Compound & Space group & Case & Functional & Remark & Result \\
\hline
amorphous mixed oxide of indium, gallium and zinc in the atomic proportions 1:4:1 & - & Ga atom (neighbours O at 1.79, 1.83 and 1.83 Å; H at 1.76 Å; nearest metal Ga at 3.16 Å; 1.76 Å from the defect) at an O vacancy holding one H (charge +1; as H on metal; the missing O was bonded to 3 Ga; nearest metals Ga at 1.8 Å, Ga at 2.0 Å, Ga at 2.5 Å, Ga at 3.4 Å and In at 3.6 Å) & LAK ΔSCF on r2SCAN geometries & not checked against measurements; a learned potential made the glass; without the cell's charged background, about 0.2 eV higher per unit of positive charge & Ga 2p core-level shift (CLS) from the mean Ga binding energy in the pristine film 0.33 eV \\
amorphous mixed oxide of indium, gallium and zinc in the atomic proportions 3:2:1 & - & Ga atom (with a share of the trapped electrons; neighbours O at 1.88, 1.92, 1.93 and 2.19 Å; nearest metal In at 2.85 Å; 1.76 Å from the defect) at an O vacancy holding one H (charge -1; as H on metal; the missing O was bonded to 1 In, 1 Ga and 1 Zn; nearest metals In at 1.7 Å, Ga at 1.8 Å, Ga at 2.7 Å, Ga at 3.1 Å and In at 3.7 Å) & HSE06 ΔSCF on r2SCAN geometries & not checked against measurements; a learned potential made the glass; metals trap two of the electrons, and in HSE06 such forms are almost never as stable as charge +1; includes a lasting rearrangement of the glass; without the cell's charged background, about 0.2 eV higher per unit of positive charge & Ga 2p core-level shift (CLS) from the mean Ga binding energy in the pristine film -0.51 eV \\
amorphous-phase Ga$_{2}$O$_{3}$ & - & Ga atom (neighbours O at 1.83, 1.92 and 1.96 Å; H at 1.51 Å; nearest metal Ga at 2.85 Å; 1.51 Å from the defect) at interstitial H (charge -1; as H on metal; nearest metals Ga at 1.5 Å, Ga at 2.4 Å, Ga at 3.1 Å, Ga at 3.2 Å and Ga at 3.3 Å) & HSE06 ΔSCF on r2SCAN geometries & not checked against measurements; a learned potential made the glass; usually not the lowest form at this charge; without the cell's charged background, about 0.2 eV higher per unit of positive charge & Ga 2p core-level shift (CLS) from the mean Ga binding energy in the pristine film -0.59 eV \\
CuAu-I ordered InGaAs2 & P-4m2 & C on As's site next to Sn on In's site, In and Ga in alternate (001) planes (the real alloy is mostly random), charge 0, atom: Ga with 1 C at 2.07 Å and 3 As at 2.53 to 2.55 Å, 2.1 Å from the defect & r2SCAN ΔSCF & such values missed their lab check, which had only other elements; one k-point can split like atoms by about 0.3 eV & Ga 2p core-electron binding energy shift (ΔCEBE) relative to the pristine lattice -0.06 eV; Ga 2p BE shift due to initial-state effects, relative to the perfect lattice -0.11 eV; core-hole screening component of the gallium 2p XPS chemical shift vs. the defect-free crystal 0.05 eV \\